Calculated properties

Formula; System; Theory; Remark; ΔBE(Zr 3d5/2) vs. the substrate peak [eV]
OH-terminated m-ZrO₂(1̄11) (4.5 bridging OH nm⁻²); "surface Zr atom (bonded to H and 6 O; 1.2 Å below the adsorbate-free surface's top heavy atom) beside intact adsorbed Si2H6, θ = 0.75 nm⁻²"; HSE06 ΔSCF on r2SCAN+rVV10 geometries; "its lab check passed, but had no case like this; a bond of the surface opens; less sure for a transition metal in a compound"; 0.04